Within r²SCAN+rVV10, the reaction W-O + H2S → W-SH + H-O of one molecule with one W-O bond in amorphous-phase WO3 (at one 1.7 Å bond picked for a low transition state, with the attacked W bonded to 4 O, and the leaving O to 1 W) (remark: this method missed its lab check on reaction energies; a learned potential made the glass; other bonds change too; its cells are open ones, with large voids; the search is unsure in glasses with a metal; the attacked bond doesn't fully break) is found to have a Δ_rG at 25 °C and gas partial pressures of 1 bar each of -0.43 eV, a Δ_rG at 400 °C and gas partial pressures of 1 bar each of 0.21 eV and a Δ_rG at 900 °C and gas partial pressures of 1 bar each of 1.01 eV.
The reaction La-O + CH3OH → La-OCH3 + H-O of one molecule with one La-O bond in amorphous-phase La2O3 (at one 2.36 Å bond chosen for a low-lying TS, where the attacked La has 6 O neighbors and the leaving O has 4 La, at 98°, 102° and 103° to the bond) was studied in r²SCAN+rVV10 (remark: this method missed its lab check on reaction energies; a learned potential made the glass; other bonds change too; the search is unsure in glasses with a metal; the molecule falls apart with no barrier; the attacked bond doesn't fully break), where its Δ_rG at 25 °C and gas partial pressures of 1 bar each equals -0.46 eV, its Δ_rG at 400 °C and gas partial pressures of 1 bar each equals 0.23 eV and its Δ_rG at 900 °C and gas partial pressures of 1 bar each equals 1.09 eV.
The reaction Ca-O + HF → Ca-F + H-O of one molecule with one Ca-O bond in amorphous-phase CaMgSi2O6 (site: one bond selected for low TS energy, length: 2.31 Å, attacked Ca neighbours: 6 O, leaving O neighbours: 1 Si + 2 Ca, angles to the bond at O: 108°, 132°) was studied in r²SCAN+rVV10 (remark: this method missed its lab check on reaction energies; a learned potential made the glass; other bonds change too; the search is unsure in glasses with a metal; the molecule falls apart with no barrier; the attacked bond doesn't fully break), where its Δ_rG at 25 °C and gas partial pressures of 1 bar each equals -1.20 eV, its Δ_rG at 400 °C and gas partial pressures of 1 bar each equals -0.60 eV and its Δ_rG at 900 °C and gas partial pressures of 1 bar each equals 0.18 eV.
The reaction Si-C + HCl → Si-Cl + H-C of one molecule with one Si-C bond in hydrogenated amorphous silicon carbide (a-SiC:H, 42 at.% H, Si40C44H60 cell) (at a representative 1.92 Å Si–C bond, with the attacked Si coordinated by 4 C, and the leaving C by 2 H and 2 Si at 103°, 109° and 120° to that bond) was studied in r²SCAN+rVV10 (remark: this method missed its lab check on reaction energies; the glass is a bond-switching model), where its Δ_rG at 25 °C and gas partial pressures of 1 bar each equals 2.33 eV, its Δ_rG at 400 °C and gas partial pressures of 1 bar each equals 2.95 eV and its Δ_rG at 900 °C and gas partial pressures of 1 bar each equals 3.76 eV.
Within r²SCAN+rVV10, the reaction Ta-N + NH3 → Ta-NH2 + H-N of one molecule with one Ta-N bond in amorphous Ta3N5 (at one 2.08 Å bond picked as typical, with the attacked Ta bonded to 6 N, and the leaving N to 4 Ta at angles of 99°, 103° and 110° to the bond) (remark: this method missed its lab check on reaction energies; a learned potential made the glass; other bonds change too; the search is unsure in glasses with a metal; the molecule splits at another bond first; the attacked bond doesn't fully break; the search may have missed a lower form) is found to have a Δ_rG at 25 °C and gas partial pressures of 1 bar each of 2.14 eV, a Δ_rG at 400 °C and gas partial pressures of 1 bar each of 2.82 eV and a Δ_rG at 900 °C and gas partial pressures of 1 bar each of 3.69 eV.
Within r²SCAN+rVV10, the reaction Si-C + CH3OH → Si-OCH3 + H-C of one molecule with one Si-C bond in organosilicate glass (SiCOH) with CH2 as a quarter of its bridges (modelled as Si32C16O48H32) (at one 1.84 Å bond picked for a low product, with the attacked Si bonded to 3 O and 1 C, and the leaving C to 2 H and 2 Si at angles of 106°, 111° and 117° to the bond) (remark: this method missed its lab check on reaction energies; the glass is a bond-switching model) is found to have a Δ_rG at 25 °C and gas partial pressures of 1 bar each of -0.78 eV, a Δ_rG at 400 °C and gas partial pressures of 1 bar each of -0.19 eV and a Δ_rG at 900 °C and gas partial pressures of 1 bar each of 0.54 eV.
The reaction Hf-O + HF → Hf-F + H-O of one molecule with one Hf-O bond in amorphous-phase La2Hf2O7 (attack on Hf with 6 O ligands, at one bond of length 2.03 Å selected for a low TS, leaving O attached to 1 Hf and 3 La at 87°, 95° and 96° relative to the bond) was studied in r²SCAN+rVV10 (remark: this method missed its lab check on reaction energies; a learned potential made the glass; other bonds change too; the search is unsure in glasses with a metal; the molecule falls apart with no barrier; the attacked bond doesn't fully break; the energy may include a settling of the glass), where its Δ_rG at 25 °C and gas partial pressures of 1 bar each equals -0.96 eV, its Δ_rG at 400 °C and gas partial pressures of 1 bar each equals -0.39 eV and its Δ_rG at 900 °C and gas partial pressures of 1 bar each equals 0.35 eV.
The reaction Si-Si + HBr → Si-Br + H-Si of one molecule with one Si-Si bond in amorphous Si:H at 10 at.% H concentration (cell composition H12Si108) (at one 2.43 Å bond picked for a low product, with the attacked Si bonded to 4 Si, and the leaving Si to 4 Si at angles of 62°, 91° and 119° to the bond) was studied in r²SCAN+rVV10 (remark: this method missed its lab check on reaction energies; a learned potential made the glass; some cells of the glass have a lower form; the molecule falls apart with no barrier), where its Δ_rG at 25 °C and gas partial pressures of 1 bar each equals -1.06 eV, its Δ_rG at 400 °C and gas partial pressures of 1 bar each equals -0.45 eV and its Δ_rG at 900 °C and gas partial pressures of 1 bar each equals 0.32 eV.
The reaction Si-N + HCl → Si-Cl + H-N of one molecule with one Si-N bond in amorphous hydrogenated silicon-rich nitride (SiN:H) with 13 atomic percent hydrogen (simulation cell Si52N56H16) (attack on Si with 3 N and 1 Si neighbours at one 1.78 Å bond chosen for a low-lying transition state, the departing N joined to 3 Si at 103° and 113° to the bond) was studied in r²SCAN+rVV10 (remark: this method missed its lab check on reaction energies; the glass is a bond-switching model; the attacked bond doesn't fully break), where its Δ_rG at 25 °C and gas partial pressures of 1 bar each equals -0.19 eV, its Δ_rG at 400 °C and gas partial pressures of 1 bar each equals 0.40 eV and its Δ_rG at 900 °C and gas partial pressures of 1 bar each equals 1.16 eV.